Calculated properties

thermal ALD of TiSi2 on Si-terminated C54-TiSi2(111) from TiCl4, then SiH4, then H2, doses: 10 Pa for 2 s then 100 Pa for 10 s then 100 Pa for 10 s, with 5 s purges
functional: a mean-field microkinetic model on r2SCAN+rVV10//rev-vdW-DF2 (worse than guessing on published processes)
remark: this model missed its lab check; some by-products' volatility is assumed; saturation is unsure, as dense layers rebuild the surface; self-limited growth
net Si loading per cycle at T = 300 °C: 0.81 atoms/nm²
net Ti loading per cycle at T = 300 °C: 0.41 atoms/nm²
net Si loading per cycle at T = 400 °C: 3.6 atoms/nm²
net Ti loading per cycle at T = 400 °C: 1.8 atoms/nm²

W(CH3)6/Si2H6 thermal ALD of WSi2 (W(CH3)6 dosed first) on Si-terminated t-WSi2(112) (t = tetragonal), doses: 10 Pa for 2 s then 100 Pa for 10 s, with 5 s purges
functional: a mean-field microkinetic model on optB88-vdW//rev-vdW-DF2 (worse than guessing on published processes)
remark: this model missed its lab check; growth from the precursor alone may be false; the model has no sink for the precursor's carbon, so any that stays limits growth; saturation is unsure, as dense layers rebuild the surface; self-limited growth, with solid C favoured; the precursor alone deposits more if its residues can form a compound
net Si loading per cycle at T = 300 °C: 0.52 atoms/nm²
net W loading per cycle at T = 300 °C: 0.26 atoms/nm²
net Si loading per cycle at T = 400 °C: 1.8 atoms/nm²
net W loading per cycle at T = 400 °C: 0.88 atoms/nm²

TaSi2 thermal ALD with alternating TaF5 and Si3H8 pulses, TaF5 first, on Si-terminated TaSi2(10-12), doses: 10 Pa for 2 s then 100 Pa for 10 s, with 5 s purges
functional: a mean-field microkinetic model on r2SCAN+rVV10//rev-vdW-DF2 (worse than guessing on published processes)
remark: this model missed its lab check; some by-products' volatility is assumed; saturation is unsure, as dense layers rebuild the surface; no growth of TaSi2; that may be false, as this functional puts deposition too far uphill
net Si loading per cycle at T = 100 °C: 0.00 atoms/nm²
net Ta loading per cycle at T = 100 °C: 0.00 atoms/nm²